1. tetragonal LaRhSiN (P4/nmm): HSE density of states within about 0.2 eV of the Fermi level 0.257 states/eV per atom, shear modulus (Hill average) 84.19 GPa, Young's modulus (Hill average) 215.3 GPa, elastic constant C11 236.9 GPa, elastic constant C12 106.7 GPa, elastic constant C13 114.4 GPa
2. SnSiO4 (I-4): HSE computed band gap 5.2 eV